Within r2SCAN+U, Li5CrBr4Cl4 in Cmmm is found to have a net magnetization of 0.00 μB per atom.
Mg3Rh2 in I4/mmm was studied in DFT (r2SCAN), where its spectral width of the hyperbolic regime equals 0.00 eV and its avg. Im ε_inter for λ from 800 to 2500 nm equals 24.